Calculated properties

## NbMnSi (niobium manganese silicide) (P-62m)
r2SCAN meta-GGA results
net spin moment: 0.97 μB per atom

## orthorhombic YCrO₃, biaxially strained by +1% in the (100) plane
DFT (PBEsol) results
remark: not the ground state
net spin moment: 0.60 μB per atom

## Sr₂TiMnS₆ (strontium titanium manganese sulfide) (Fm-3m)
TPSS results
net spin moment: 0.30 μB per atom

## Ba₂CoB₆O₁₂ (R-3)
DFT (PBEsol) results
net spin moment: 0.14 μB per atom